Relaxed structures from a DFT study of acetylacetone (enol) adsorbed on 4H-SiC(000-1), with one H on each top C atom

They can include metastable forms and reference structures, such as a clean host or a free molecule. Learned potentials proposed many of the starting structures, and made any amorphous part.

A slab (C53H32O2Si48), relaxed in r2SCAN+rVV10 with the first 36 atoms held:
135
Lattice="10.6518 0 0 -5.3259 9.2248 0 0 0 32" pbc="T T F"
H 0 0 5
H 5.326 0 5
H 2.663 1.537 5
H 7.989 1.537 5
H 0 3.075 5
H 5.326 3.075 5
H -2.663 4.612 5
H 2.663 4.612 5
H 0 6.15 5
H 5.326 6.15 5
H -2.663 7.687 5
H 2.663 7.687 5
Si 0 0 6.491
Si 5.326 0 6.491
Si 2.663 1.537 6.491
Si 7.989 1.537 6.491
Si 0 3.075 6.491
Si 5.326 3.075 6.491
Si -2.663 4.612 6.491
Si 2.663 4.612 6.491
Si 0 6.15 6.491
Si 5.326 6.15 6.491
Si -2.663 7.687 6.491
Si 2.663 7.687 6.491
C 3.551 0 7.114
C 8.877 0 7.114
C 0.888 1.537 7.114
C 6.213 1.537 7.114
C -1.775 3.075 7.114
C 3.551 3.075 7.114
C 0.888 4.612 7.114
C 6.213 4.612 7.114
C -1.775 6.15 7.114
C 3.551 6.15 7.114
C -4.438 7.687 7.114
C 0.888 7.687 7.114
Si 3.551 0 9.005
Si 8.877 0 9.005
Si 0.888 1.537 9.005
Si 6.214 1.537 9.005
Si -1.775 3.075 9.005
Si 3.551 3.075 9.005
Si 0.888 4.612 9.005
Si 6.213 4.612 9.005
Si -1.775 6.15 9.005
Si 3.551 6.15 9.005
Si -4.438 7.687 9.005
Si 0.888 7.687 9.005
C 0 0 9.639
C 5.326 -0.001 9.639
C 2.663 1.537 9.638
C 7.989 1.537 9.64
C 0 3.075 9.64
C 5.326 3.075 9.639
C -2.663 4.612 9.639
C 2.663 4.612 9.64
C 0 6.15 9.639
C 5.326 6.149 9.64
C -2.663 7.687 9.639
C 2.663 7.687 9.639
Si 0 0 11.523
Si 5.326 0 11.522
Si 2.663 1.537 11.521
Si 7.989 1.537 11.524
Si 0 3.075 11.523
Si 5.326 3.075 11.523
Si -2.663 4.612 11.523
Si 2.663 4.612 11.523
Si 5.326 6.149 11.524
Si 0 6.15 11.523
Si -2.663 7.687 11.523
Si 2.663 7.688 11.522
C 4.439 1.537 12.15
C 1.775 -0.001 12.151
C 7.101 0 12.154
C -0.888 1.537 12.156
C 1.775 3.075 12.151
C 7.102 3.075 12.153
C -0.888 4.613 12.152
C 4.439 4.612 12.156
C -3.551 6.15 12.154
C 1.775 6.15 12.153
C -0.888 7.687 12.154
C 4.438 7.687 12.153
Si 1.777 0.001 14.041
Si 7.099 0 14.045
Si -0.887 1.537 14.048
Si 4.437 1.536 14.04
Si 1.776 3.073 14.041
Si 7.1 3.075 14.044
Si -0.888 4.613 14.042
Si 4.439 4.611 14.048
Si -3.55 6.151 14.045
Si 1.775 6.15 14.042
Si -0.888 7.689 14.047
Si 4.438 7.687 14.043
C 5.325 0.001 14.642
C 2.663 1.538 14.633
C 7.988 1.537 14.643
C 0 3.077 14.638
C 5.326 3.072 14.64
C -2.663 4.612 14.641
C 2.661 4.612 14.638
C 0 6.15 14.641
C 5.326 6.15 14.642
C -2.663 7.688 14.642
C 2.663 7.687 14.641
C -5.324 9.223 14.64
H 5.318 0.014 15.743
H 2.674 1.534 15.731
H 7.972 1.54 15.744
H 5.324 3.039 15.741
H 0.012 3.09 15.738
H -2.663 4.612 15.743
H 2.647 4.609 15.738
H 0 6.15 15.743
H 5.329 6.162 15.743
H -2.669 7.697 15.743
H 2.663 7.687 15.743
H -5.3 9.204 15.74
H 9.877 1.303 17.388
H 4.768 4.407 17.482
O 3.846 2.039 18.045
O 1.715 0.787 18.102
H 2.714 1.046 18.061
C 3.206 3.115 18.137
H 3.334 5.278 18.087
C 1.085 1.939 18.18
C 1.78 3.126 18.192
C 3.969 4.404 18.224
C -0.394 1.838 18.261
H -0.861 2.819 18.312
H 1.241 4.061 18.255
H -0.674 1.254 19.141
H 4.441 4.463 19.208

A slab (C53H32O2Si48), relaxed in r2SCAN+rVV10 with the first 36 atoms held:
135
Lattice="10.6518 0 0 -5.3259 9.2248 0 0 0 32" pbc="T T F"
H 0 0 5
H 5.326 0 5
H 2.663 1.537 5
H 7.989 1.537 5
H 0 3.075 5
H 5.326 3.075 5
H -2.663 4.612 5
H 2.663 4.612 5
H 0 6.15 5
H 5.326 6.15 5
H -2.663 7.687 5
H 2.663 7.687 5
Si 0 0 6.491
Si 5.326 0 6.491
Si 2.663 1.537 6.491
Si 7.989 1.537 6.491
Si 0 3.075 6.491
Si 5.326 3.075 6.491
Si -2.663 4.612 6.491
Si 2.663 4.612 6.491
Si 0 6.15 6.491
Si 5.326 6.15 6.491
Si -2.663 7.687 6.491
Si 2.663 7.687 6.491
C 3.551 0 7.114
C 8.877 0 7.114
C 0.888 1.537 7.114
C 6.213 1.537 7.114
C -1.775 3.075 7.114
C 3.551 3.075 7.114
C 0.888 4.612 7.114
C 6.213 4.612 7.114
C -1.775 6.15 7.114
C 3.551 6.15 7.114
C -4.438 7.687 7.114
C 0.888 7.687 7.114
Si 3.551 0 9.005
Si 8.876 0 9.005
Si 0.888 1.537 9.005
Si 6.213 1.537 9.005
Si -1.775 3.074 9.005
Si 3.551 3.075 9.005
Si 0.887 4.612 9.005
Si 6.213 4.612 9.005
Si -1.776 6.149 9.005
Si 3.55 6.149 9.005
Si -4.438 7.687 9.005
Si 0.888 7.687 9.005
C 0 0 9.639
C 5.326 -0.001 9.639
C 2.663 1.537 9.64
C 7.989 1.537 9.64
C 0 3.075 9.639
C 5.326 3.074 9.639
C -2.663 4.612 9.639
C 2.662 4.612 9.639
C 0 6.149 9.639
C 5.326 6.149 9.638
C -2.663 7.687 9.639
C 2.662 7.687 9.639
Si 5.326 -0.001 11.523
Si 10.651 -0.001 11.523
Si 2.662 1.536 11.523
Si 7.988 1.537 11.524
Si 0 3.074 11.522
Si 5.325 3.074 11.523
Si -2.663 4.611 11.523
Si 2.662 4.612 11.522
Si 0.001 6.149 11.523
Si 5.325 6.149 11.521
Si -2.663 7.687 11.523
Si 2.663 7.687 11.522
C 4.437 4.612 12.15
C 4.437 7.687 12.15
C 1.775 -0.001 12.156
C 7.101 -0.001 12.154
C -0.888 1.537 12.152
C 4.438 1.536 12.153
C 1.775 3.074 12.154
C 7.1 3.074 12.156
C -0.888 4.612 12.153
C -3.551 6.149 12.15
C 1.775 6.149 12.154
C -0.888 7.687 12.153
Si 4.438 1.537 14.043
Si 9.764 1.536 14.042
Si 1.776 3.076 14.045
Si 7.099 3.074 14.048
Si -0.887 4.612 14.043
Si 4.437 4.613 14.04
Si 1.777 6.15 14.047
Si 7.099 6.149 14.039
Si -0.887 7.686 14.043
Si 4.436 7.685 14.04
Si -3.553 9.224 14.048
Si 1.776 9.221 14.046
C 5.325 -0.001 14.641
C 2.663 1.537 14.643
C 7.989 1.536 14.643
C -0.001 3.074 14.641
C 5.322 3.075 14.639
C -2.663 4.613 14.639
C 2.664 4.611 14.641
C -0.001 6.149 14.641
C 5.325 6.149 14.629
C -2.663 7.684 14.639
C 2.664 7.686 14.642
C 5.323 9.223 14.639
H 2.668 1.549 15.744
H 7.998 1.523 15.744
H 0 3.074 15.742
H 5.292 3.085 15.739
H -2.658 4.63 15.74
H 2.675 4.61 15.743
H 0 6.149 15.743
H 5.318 6.153 15.727
H -2.657 7.661 15.74
H 2.681 7.687 15.743
H 0 9.224 15.743
H 5.298 9.217 15.739
H 6.841 3.128 17.394
H -3.512 8.966 17.415
O 4.908 4.813 18.01
H 4.522 5.763 17.958
O 4.654 7.284 17.985
C 6.203 4.993 18.174
C 6.741 6.255 18.241
C 5.889 7.401 18.157
H 0.386 0.298 18.314
C 6.993 3.741 18.286
C -4.157 8.77 18.277
H 8.055 3.946 18.404
H -2.845 6.376 18.378
H 6.636 3.159 19.139
H -3.529 8.837 19.167

A slab (C53H32O2Si48), relaxed in r2SCAN+rVV10 with the first 36 atoms held:
135
Lattice="10.6518 0 0 -5.3259 9.2248 0 0 0 32" pbc="T T F"
H 0 0 5
H 5.326 0 5
H 2.663 1.537 5
H 7.989 1.537 5
H 0 3.075 5
H 5.326 3.075 5
H -2.663 4.612 5
H 2.663 4.612 5
H 0 6.15 5
H 5.326 6.15 5
H -2.663 7.687 5
H 2.663 7.687 5
Si 0 0 6.491
Si 5.326 0 6.491
Si 2.663 1.537 6.491
Si 7.989 1.537 6.491
Si 0 3.075 6.491
Si 5.326 3.075 6.491
Si -2.663 4.612 6.491
Si 2.663 4.612 6.491
Si 0 6.15 6.491
Si 5.326 6.15 6.491
Si -2.663 7.687 6.491
Si 2.663 7.687 6.491
C 3.551 0 7.114
C 8.877 0 7.114
C 0.888 1.537 7.114
C 6.213 1.537 7.114
C -1.775 3.075 7.114
C 3.551 3.075 7.114
C 0.888 4.612 7.114
C 6.213 4.612 7.114
C -1.775 6.15 7.114
C 3.551 6.15 7.114
C -4.438 7.687 7.114
C 0.888 7.687 7.114
Si 3.551 -0.001 9.005
Si 8.877 0 9.005
Si 0.888 1.537 9.005
Si 6.214 1.537 9.005
Si -1.775 3.075 9.005
Si 3.551 3.074 9.005
Si 0.888 4.612 9.005
Si 6.214 4.612 9.005
Si -1.775 6.149 9.005
Si 3.551 6.15 9.005
Si -4.438 7.687 9.005
Si 0.888 7.687 9.005
C 0 -0.001 9.639
C 5.326 0 9.64
C 2.664 1.537 9.639
C 7.989 1.537 9.639
C 0 3.075 9.639
C 5.326 3.074 9.64
C -2.663 4.612 9.639
C 2.664 4.612 9.639
C 0 6.15 9.639
C 5.327 6.149 9.64
C -2.663 7.686 9.64
C 2.664 7.687 9.639
Si 0 -0.001 11.522
Si 5.327 0 11.524
Si 2.663 1.537 11.523
Si 7.99 1.536 11.522
Si 0.001 3.074 11.522
Si 5.327 3.074 11.523
Si -2.662 4.612 11.522
Si 2.664 4.611 11.522
Si 0 6.149 11.522
Si 5.327 6.149 11.524
Si -2.663 7.686 11.523
Si 2.664 7.687 11.522
C 1.776 6.15 12.149
C 7.102 -0.001 12.155
C -0.887 1.536 12.151
C 4.439 1.537 12.156
C 1.776 3.074 12.153
C 7.102 3.074 12.151
C -0.887 4.612 12.152
C 4.439 4.612 12.154
C -3.55 6.149 12.156
C -0.887 7.687 12.154
C 4.439 7.687 12.154
C -3.551 9.224 12.151
Si 1.774 -0.001 14.04
Si 7.103 0.001 14.046
Si -0.887 1.538 14.042
Si 4.438 1.536 14.047
Si 1.774 3.074 14.044
Si 7.104 3.073 14.04
Si -0.887 4.609 14.043
Si 4.439 4.612 14.044
Si -3.549 6.147 14.048
Si 1.776 6.149 14.038
Si -0.887 7.686 14.045
Si 4.439 7.688 14.046
C 0.001 0 14.64
C 2.662 1.535 14.64
C 7.991 1.538 14.641
C 0 3.074 14.635
C 5.329 3.074 14.641
C 2.664 4.613 14.636
C 7.99 4.609 14.641
C 0.002 6.149 14.636
C 5.326 6.149 14.643
C -2.663 7.688 14.641
C 2.663 7.685 14.641
C 0.001 9.223 14.643
H 0.007 0.009 15.742
H 2.636 1.516 15.74
H 7.997 1.55 15.742
H -0.012 3.07 15.734
H 5.347 3.078 15.742
H 2.651 4.627 15.736
H 7.992 4.577 15.741
H 0.018 6.146 15.736
H 5.326 6.149 15.745
H -2.667 7.702 15.742
H 2.662 7.683 15.742
H 0.001 9.224 15.745
H 3.511 2.855 17.341
H -1.926 5.995 17.405
O 1.031 2.325 18.097
H 0.033 2.588 18.066
O -1.095 3.583 18.062
C 3.145 3.368 18.234
C 1.665 3.474 18.175
C -0.451 4.657 18.153
C 0.975 4.664 18.201
C -1.213 5.948 18.229
H -0.563 6.821 18.199
H 3.614 4.347 18.3
H 1.517 5.596 18.264
H 3.437 2.763 19.095
H -1.79 5.961 19.157

A slab (C53H32O2Si48), relaxed in r2SCAN+rVV10 with the first 36 atoms held:
135
Lattice="10.6518 0 0 -5.3259 9.2248 0 0 0 32" pbc="T T F"
H 0 0 5
H 5.326 0 5
H 2.663 1.537 5
H 7.989 1.537 5
H 0 3.075 5
H 5.326 3.075 5
H -2.663 4.612 5
H 2.663 4.612 5
H 0 6.15 5
H 5.326 6.15 5
H -2.663 7.687 5
H 2.663 7.687 5
Si 0 0 6.491
Si 5.326 0 6.491
Si 2.663 1.537 6.491
Si 7.989 1.537 6.491
Si 0 3.075 6.491
Si 5.326 3.075 6.491
Si -2.663 4.612 6.491
Si 2.663 4.612 6.491
Si 0 6.15 6.491
Si 5.326 6.15 6.491
Si -2.663 7.687 6.491
Si 2.663 7.687 6.491
C 3.551 0 7.114
C 8.877 0 7.114
C 0.888 1.537 7.114
C 6.213 1.537 7.114
C -1.775 3.075 7.114
C 3.551 3.075 7.114
C 0.888 4.612 7.114
C 6.213 4.612 7.114
C -1.775 6.15 7.114
C 3.551 6.15 7.114
C -4.438 7.687 7.114
C 0.888 7.687 7.114
Si 3.551 0 9.005
Si 8.876 0 9.005
Si 0.887 1.538 9.005
Si 6.213 1.538 9.005
Si -1.776 3.075 9.005
Si 3.55 3.076 9.005
Si 0.887 4.613 9.005
Si 6.213 4.613 9.005
Si -1.775 6.15 9.005
Si 3.55 6.15 9.005
Si -4.438 7.688 9.005
Si 0.888 7.688 9.005
C 0 0.001 9.639
C 5.326 0 9.639
C 2.663 1.538 9.639
C 7.989 1.538 9.64
C 0 3.075 9.64
C 5.326 3.076 9.639
C -2.663 4.613 9.639
C 2.663 4.613 9.64
C 0 6.15 9.639
C 5.326 6.15 9.639
C -2.663 7.688 9.639
C 2.662 7.688 9.64
Si -0.001 0.001 11.523
Si 5.326 0 11.522
Si 2.662 1.538 11.521
Si 7.989 1.538 11.524
Si -0.001 3.075 11.523
Si 5.326 3.076 11.522
Si -2.664 4.613 11.522
Si 2.663 4.614 11.524
Si -0.001 6.151 11.523
Si 5.326 6.15 11.522
Si -2.663 7.688 11.523
Si 2.663 7.688 11.523
C 4.438 1.539 12.149
C 1.775 0.001 12.151
C 7.101 0.001 12.154
C -0.888 1.538 12.156
C 1.775 3.076 12.153
C 7.101 3.076 12.154
C -0.889 4.613 12.151
C 4.438 4.613 12.155
C -3.551 6.15 12.152
C 1.774 6.151 12.156
C -0.888 7.688 12.153
C 4.438 7.688 12.151
Si 1.774 -0.001 14.043
Si 7.101 0.002 14.044
Si -0.887 1.537 14.048
Si 4.437 1.539 14.037
Si 1.774 3.076 14.044
Si 7.101 3.078 14.046
Si -0.89 4.615 14.041
Si 4.439 4.615 14.046
Si -3.552 6.152 14.043
Si 1.774 6.151 14.047
Si -0.891 7.688 14.044
Si 4.439 7.688 14.041
C 5.324 0.003 14.635
C 2.663 1.539 14.634
C 7.988 1.539 14.644
C -0.001 3.078 14.64
C 5.324 3.075 14.641
C -2.664 4.615 14.641
C 2.662 4.613 14.643
C -0.002 6.151 14.642
C 5.326 6.152 14.641
C -2.664 7.689 14.636
C 2.664 7.689 14.641
C 5.325 9.224 14.64
H 5.312 0.02 15.735
H 2.677 1.534 15.734
H 7.988 1.538 15.745
H -0.004 3.091 15.741
H 5.323 3.072 15.742
H -2.659 4.622 15.742
H 2.663 4.614 15.745
H -0.022 6.138 15.743
H 5.331 6.164 15.742
H -2.674 7.686 15.735
H 2.679 7.691 15.743
H 5.331 9.192 15.741
H 0.74 7.678 17.431
H 0.419 1.417 17.509
H 1.862 2.356 17.982
C 2.052 0.203 18.144
H -2.734 7.371 18.107
O -3.889 8.336 18.069
C 3.477 0.249 18.206
C 1.258 1.476 18.202
O -1.73 7.136 18.152
C -1.127 8.303 18.212
H 6.127 0.002 18.304
H 3.992 1.198 18.252
C 0.354 8.235 18.289
H 0.844 1.581 19.209
H 0.649 7.688 19.188
